Calculated properties

| Crystal | Symmetry | System | Method | Result |
|---|---|---|---|---|
| Al₃Pd₅ | Cmmm | - | PBEsol | formation energy -0.86 eV/atom |
| V₆PdPtSi₄ | Pm | in the PtPdNi₆Si₄ lattice | r2SCAN | mean distance to the nearest neighbour 2.362 Å; mean distance from the V site to its first shell of neighbours 2.587 Å |
| TaZr₃C₂N₂ | R3̄m | - | SCAN | density of states within about 0.2 eV of the Fermi level 0.289 states/eV per atom |
| TiAu4 | I4/m | +2% biaxial strain in the (001) plane | r2SCAN+rVV10+SOC | volume 16.7 Å³/atom |
| OsTe₂Br₁₂ | C2/m | - | HSE12s | calculated band gap 1.32 eV |
| Co₅WTa₂ | Pmmm | external pressure of 8 GPa | PBEsol | density of states within about 0.2 eV of the Fermi level 0.933 states/eV per atom |
| AuMgCl₃ | R3̄ | - | HSE06 | calculated smallest direct gap 3.742 eV |
| Zn₃Hf₅ | P4/mmm | - | MACE-MPA-0 (machine-learned potential) | elastic constant C44 88.96 GPa; Poisson's ratio (Hill average) 0.327; longitudinal speed of sound in a polycrystal 3.824 km/s; transverse speed of sound in a polycrystal 1.938 km/s; elastic Debye temperature 241.2 K |